DFT results

Formula, Space group, Case, Functional, Remark, Result
Sn5BiSe6 (010), #12, film thickness 12.4 Å, HSE12, -, electron work function 3.60 eV
Pb4S3Se, Pmmn, -, PET-OMat-S (machine-learned potential), -, compression modulus 48 GPa
La2AsTe, #123, "neutral As_Te center, 32-atom supercell, referenced to the pure elements", hybrid DFT (HSE06), doubtful: it includes the strain energy of another functional's geometry, E_f -0.44 eV
TaNbVW, -, "slab model of the (110) surface, ≈11 Å thick, Nb → Ti substitution at the outermost Nb sites", HSE12s, -, electron work function 4.79 eV